Simulation summary

Calculations on the C vacancy (V_C) near the SiO2/4H-SiC(1-100) interface (0.2 Å into 4H-SiC from interface 1, site bonded to 1 O + 3 Si) with TASK (remark: one site in one model; the defect moves or rebonds away from this site; its rebonding leaves an atom further out short of a bond; not converged with the cell's size; the same calculation in HSE06 missed its lab check) yield a defect effective U parameter centered on charge state -1 of -0.28 eV.